1. β-quartz silicon dioxide: DFT (PBE) effective mass of electrons 0.53 mₑ; vs measured: SiO2 (amorphous): electron mass 0.5 m_e (film, tunnelling effective mass, thermally grown thin oxide, Fowler-Nordheim tunnelling)
2. hexagonal Nb₂S₃Se (P-6m2, No. 187): GFN1-xTB (tight binding) lowest optical phonon frequency at Γ (imaginary shown as negative) -43.58 cm^-1
3. rhombohedral CSi₉ (R3m, No. 160): DFT (PBEsol) D(E) averaged from about 0.2 eV below to about 0.2 eV above E_F 0.081 states/eV per atom
4. brownmillerite barium indium oxide, -2.25% uniaxial deformation along [100], cell otherwise fixed: DFT (PBEsol) (remark: doubtful) directionally averaged hole effective mass (harmonic mean) 0.708 mₑ
5. K2Ca2AsBi (P4mm): DFT (PBEsol) (remark: doubtful) directionally averaged hole effective mass (harmonic mean) 1.789 mₑ
6. Ga3Al2AsSb4 (Imm2): DFT (PBE) V/N 29.0 A^3/atom
7. tetragonal BaPbTi₂O₆ (P4/mmm, No. 123): rSCAN V/N 12.4 A^3/atom
8. monoclinic SnPO₃ (P2₁/c, No. 14): HSE06@PBE computed minimum direct band gap 4.964 eV